{"compound": "Cu2ZnSnS4", "space_group": "Pmn21", "system": "Se substituting for S (site 1 of 3), 1 in 16", "method": "hybrid DFT (HSE06)", "remark": "doubtful", "calculated largest spacing between adjacent energy levels near the Fermi level [eV]": 1.176}